Task: estimate the DFT (r2SCAN) result for A15 Ta3Au (+1% biaxial strain in (001), no Poisson relaxation).
Answer: lowest zone-center optical phonon frequency (negative if imaginary) 71.84 cm-1

Task: estimate the DFT (PBEsol) result for tetragonal Cu2 Mg1 Sn1 Te4 (space group I-42m, #121).
Answer: formation energy per atom -0.3 eV per atom